1. TiCoCu2 (P4mm), at a pressure of 6 GPa: GGA-PBEsol density of states at the Fermi energy 0.453 states/eV per atom
2. TiV3O8 (Cm), -3.6% equibiaxial strain in (001): r²SCAN cell length a 11.59 Å, unit-cell parameter b 3.574 Å, c lattice constant 6.700 Å, crystallographic density Dx 4.088 g/cc, average nearest-neighbour interatomic distance 1.791 Å, d_min(V–first shell) 1.660 Å